DFT results

| Compound | Case | Method | Remark | Energy of the transition state relative to the neutral dangling bond alone and H2 in the gas [eV] | Reaction energy from separated reactants to separated products [eV] |
|---|---|---|---|---|---|
| hollow-adsorbed C adatom with one dangling bond and three Si back-bonds near the 4H-SiC/SiO2 interface on polar faces (model 3) | 0.5 Å into the amorphous SiO2 from interface 1, the Si face, (0001), of 4H-SiC against SiO2, total charge 0, reaction: C• + H2 → C-H + H | HSE06 | one path at one site in one model; this method missed its lab check | 0.50 | -0.19 |